Computed values

| formula | system | method | remark | energetically favoured charge state with the Fermi level at the valence-band maximum of single-layer MoS2 [e] | q_stable (EF = E_CBM of monolayer MoS2) [e] |
|---|---|---|---|---|---|
| interstitial oxygen close to the interface of a-HfO2 on 1L MoS2 | 0.0 Å into the monolayer MoS2 from interface 2, bonded to 1 Hf + 1 S at charge 0, bonded to 1 Hf + 1 S at charge -2 | HISS | one site in one model; shallow levels aren't counted; includes a wider rearrangement of the stack | 0.00 | -2 |